First-principles data

ωB97M-V//ωB97X-D3(BJ) predicts that the gas-phase dissociation aniline⁺ → Ph + NH2⁺ (remark: not checked against measurements) has a ΔE of dissociation at 0 K of 8.01 eV.
r2SCAN+rVV10 gives HfI4 adsorbed on β-Si3N4(0001) carrying 6.0 F atoms and 6.0 NH groups per square nanometre (molecular adsorbate, areal density 0.67 nm⁻²) a nearest nonbonded approach of adsorbate Hf to surface F of 3.19 Å and a largest change in Hf-I bond length on adsorption of 0.021 Å.
scalar-relativistic MP2 gives an isolated system of one neutral fluorine atom and one neutral cobalt atom (lowest-lying state found, central collision (b = 0), energy in the centre-of-mass frame) (remark: not checked against measurements) a distance of closest approach at 1 eV of 1.291 Å, a distance of closest approach at 3 eV of 1.247 Å, a distance of closest approach at 10 eV of 1.143 Å, a distance of closest approach at 30 eV of 0.985 Å, a distance of closest approach at 100 eV of 0.762 Å and a distance of closest approach at 300 eV of 0.567 Å.
r2SCAN predicts that an In atom (neighbours O at 2.11, 2.12, 2.17, 2.20, 2.23 and 2.48 Å; nearest metal Ga at 3.01 Å; 5.54 Å from the defect) at an O vacancy (charge +1; the missing O was bonded to 2 Ga and 1 Zn; nearest metals Ga at 1.7 Å, Zn at 2.9 Å, Ga at 3.0 Å, Ga at 3.1 Å and Ga at 3.3 Å) in amorphous oxide with a metal composition of In:Ga:Zn = 1:3:2 (remark: not checked against measurements; a learned potential made the glass; this method's Ga and In couplings were 30 to 70% too small in two measured radicals; the isotropic part lacks core polarization; this form is never the stable one in HSE06) has a ¹¹⁵In hyperfine tensor average (A_xx + A_yy + A_zz)/3 of 63.2 MHz, a ¹¹⁵In hyperfine interaction along the principal axis of weakest coupling of 61.8 MHz, a ¹¹⁵In A-tensor principal value (middle by absolute value) of 61.8 MHz and a largest-magnitude principal value of the ¹¹⁵In hyperfine tensor of 66.0 MHz.
HSE06 on r2SCAN+rVV10 geometries gives a substrate-free Hf0.5Zr0.5O2 film with a thickness of 6 cation layers, cut parallel to the (001) plane of the polar Pca21 crystal (polar axis c, Hf and Zr in alternate planes, with 2 × (OH⁻ added on the positive face and H⁺ added on the negative face) per 26 Å² cell, faces named by its polarization as cut) (remark: not checked against measurements; the film left that phase as it relaxed, and what it became depends on the search) a slab energy in excess of the bulk crystal and free H2O at 0 K, divided by the total area of both surfaces of 0.210 J/m^2 and an energy measured from the monoclinic (P21/c) bulk and a reservoir of free H2O at 0 K of 124.8 meV per cation.
r2SCAN+rVV10 predicts that the band of the Ge-H stretch of GeH bonded to Ge and two Si (one mode per cell) at the reacting site after the step PH3(g) → PH2* + H* (at the two atoms of one dimer (bare Ge and bare Ge)) on (2×1) reconstruction of clean Si(001) (2.4 nm² per periodic cell) (remark: the product may have lower forms) has an average length of the bonds undergoing the stretching vibration of 1.537 Å and a longitudinal Cartesian force constant between the bonded atoms of 15.3 eV/Å².
PBEsol on r2SCAN geometries predicts that Be on Hf's site at the I2 stacking fault on (0001) in Hf (space group P63/mmc) (remark: not checked against measurements) has a segregation energy at the site closest to the fault plane (negative = bound) of -0.128 eV and a minimum segregation energy among sites near the fault, negative if attractive of -0.124 eV.
rev-vdW-DF2 gives the CH3CH adsorbate on a Mo/Si-terminated (110) slab of tetragonal MoSi2 a nearest surface Si distance from adsorbate C of 1.94 Å, a nearest surface Mo distance from adsorbate C of 2.44 Å, a nearest surface Mo distance from adsorbate H of 1.94 Å, a maximum C–H bond distance in the adsorbate of 1.20 Å and an internal C-C bond length of the adsorbate of 1.53 Å.
rev-vdW-DF2 on r2SCAN+rVV10 geometries gives one Ne atom in Si4O5N2 (amorphous) (remark: not checked against measurements; a learned potential made the glass; in some cells the top is approximate, as no saddle converged, or the barrier is only a lower bound for its path) a median permeation barrier over 5 cells (highest point on the lowest-barrier path through the glass, relative to the free gas) of 0.80 eV and a median diffusion activation energy E_D (5 cells, maximum along the most favourable pathway through the glass, measured from the most stable site) of 0.90 eV.
ωB97M-V/SMD//B3LYP-D4 gives H3PO4-induced scission of the Ge–O linkage of GeH3-OH in the aqueous phase (with 3 extra explicit water molecules and 1 M etchant, via an associative route other than the lowest route identified) (remark: this method missed its lab check; rough, as a constrained structure stands in for a saddle; a structure keeps a stray imaginary mode) a free energy of activation ΔG_act (25 °C, max. rise from reactants or any prior minimum) of 54.2 kJ/mol.
ωB97X-D3(BJ) predicts that gaseous Pd(allyl)H⁺ (doublet, rearranged, cation of: (allyl)hydridopalladium) has an E_ZPE of 2.233 eV.
rev-vdW-DF2 gives the reaction 37/4 RhSi(s) + [RhCl(CO)2]2(g) → 9/4 Rh5Si3(s) + 2 SiO2(s) + 4 C(s) + 1/2 SiCl4(g) (remark: this method missed its lab check, putting depositions too far uphill) a reaction energy (electronic) of -11.46 eV, a free energy of reaction, ΔG_r, at 200 °C and a partial pressure of 1 bar for each gas of -10.29 eV, a free energy of reaction, ΔG_r, at 300 °C and a partial pressure of 1 bar for each gas of -10.08 eV and a free energy of reaction, ΔG_r, at 400 °C and a partial pressure of 1 bar for each gas of -9.85 eV.
PBEsol gives the point defect C_{i} in AlN (minimum-energy geometry along the jump path) (remark: a rival form or path lies close; not checked against measurements) an algebraically smallest eigenvalue of P_ij, the elastic dipole tensor, in the +2 charge state with E_F at the valence-band edge (positive if the crystal expands) of 7.7 eV, a middle of the three eigenvalues of the elastic dipole P, charge state q = +2, Fermi level pinned at the VBM, P > 0 for expansion of 7.7 eV and a maximum principal elastic dipole, charge +2, E_F − E_VBM = 0 (positive for expansion) of 29.5 eV.
r2SCAN+rVV10 predicts that the etch step (*CH2)SiF2(CH3) + H2O(g) → *CH3 + SiF2(CH3)(OH)(g) (H2O breaking the last Si-C back bond) on low-cristobalite SiO2(101) carrying 4.9 single silanol (≡Si–OH) sites per nm² (A_cell = 1.63 nm²) has a length of the new carbon–hydrogen bond in the reaction product of 1.09 Å.
optB88-vdW//rev-vdW-DF2 gives the transfer of CH3CH(CH3)O from adsorbed Al(CH3CH(CH3)O)Cl to the Al-terminated Al3Ti(110) surface leaving adsorbed AlCl (remark: the same calculation in rev-vdW-DF2 missed its lab check; the saddle has no imaginary mode on a rigid slab) an activation energy (E_a) relative to the adsorbed reactant state of 0.73 eV.
HISS gives the point defect Ru_{Zr} in m-ZrO2 (spin magnetic moments of 1 and 0 μB in charge states -3 and -4, respectively, metastable in charge state -3) (remark: one charge is never the lowest (negative U); a lower electronic state was found; the carrier changes its orbital on the way; one vibration describes it poorly; such barriers missed their lab check, and real ones can be far lower) a classical electron-capture energy barrier from the crossing of the configuration-coordinate curves, initial charge -3 of 0.46 eV and a Marcus barrier for conduction-band electron capture by the -3 charge state of 0.22 eV.
HSE06 on r2SCAN+rVV10 geometries predicts that zb-Al0.83Sc0.17N:In with In on 2.08% of cation sites (fully relaxed, single Al39Sc8InN48 SQS) (remark: not checked against measurements) has an energy relative to the wurtzite-type (B4) structure of 74.7 meV per formula unit.
r2SCAN on r2SCAN+rVV10 geometries predicts that a C atom (bonded to 3 H and C) of intact adsorbed EtSH on clean (111) surface of copper (coverage 1.14 × 10¹⁴ cm⁻²) (remark: the hole is probably overscreened in this small cell) has a C Bader charge (core-hole state, incl. hole charge) of -1.13 e and a ΔN_Bader of the adsorbate (core-hole state minus ground state, overestimates charge transfer) of 0.40.
transition-state theory on rev-vdW-DF2//r2SCAN+rVV10 gives the reaction Hf(NMe2)4 → HfC8H24N4(H)* (in which the surface's O-H bond parts, with what it took from the surface in brackets; Hf(NMe2)4 = tetrakis(dimethylamido)hafnium) at a full inhibitor layer of chlorotrimethylsilane (bound by SiMe3Cl + H* → SiC3H9* + HCl; 2.5 per nm²), less one molecule per cell, on amorphous HfO2 with 6.7 OH per nm² (1.19 nm² cell, gas at 10 Pa) (remark: not checked against measurements; a product has no bond to the surface, and might desorb; one patch of a glass that a learned potential made; the product can fall back, so it assumes a further step that takes 1 s; with estimated vibrations) a lg(r_net / s⁻¹) per site, competing pathways excluded, T = 150 °C of -13.1, a lg(r_net / s⁻¹) per site, competing pathways excluded, T = 250 °C of -14.6 and a lg(r_net / s⁻¹) per site, competing pathways excluded, T = 350 °C of -15.6.
r2SCAN-D4//ωB97X-D3(BJ) predicts that gaseous SiF3(OAc) (name: (acetato)trifluorosilane) (remark: not checked against measurements) has an ionization energy without geometry relaxation of 11.05 eV, an adiabatic ionisation potential (AIP) of 10.45 eV, an adiabatic electron affinity EA_ad of 0.48 eV and an anion VDE of 2.36 eV.
CCSD(T)//ωB97X-D3(BJ) predicts that the gas-phase dissociative electron attachment e⁻ + GeH2Me2 → GeHMe2 + H⁻ (remark: not checked against measurements) has a thermochemical reaction threshold ΔE(0 K) of 2.93 eV.
r2SCAN+rVV10 gives the reaction H* + H* → H2(g) (recombinative desorption) at two neighbouring rebonded atoms at a step's foot (Ge-H and Ge-H) on otherwise Cl-terminated Si(001)-(2×1) with rebonded SB steps (in-plane supercell area 4.73 nm²) (remark: a state with two lone dangling bonds may have a lower, spin-polarized form) a ΔZPE of reaction (to separated products) of -0.14 eV.
r2SCAN+rVV10 gives the reaction Mo(MeCp)(CO)2(NO) → O* + C8H7MoNO2* (Mo(MeCp)(CO)2(NO) = dicarbonyl(methylcyclopentadienyl)(nitrosyl)molybdenum) at a full inhibitor layer of butanethiol (bound by BuSH → C4H9* + S* + ½ H2; 2.7 per nm²) on bare tungsten(110) (in-plane cell area 1.48 nm²) (remark: not checked against measurements; the inhibitors move aside, over an unknown barrier) a final-state energy with products adsorbed, relative to reactants at infinite separation of -4.72 eV.
RPBE//rev-vdW-DF2 predicts that the reaction Al(hfac)I2* → AlI2* + hfac* on Al-terminated θ-CuAl2(001) (hfac: hexafluoroacetylacetonate) (remark: this method puts whole depositions too far uphill; an adsorbate has partly split; the surface itself rearranges) has a reaction energy at infinite separation of the adsorbed species of -0.18 eV.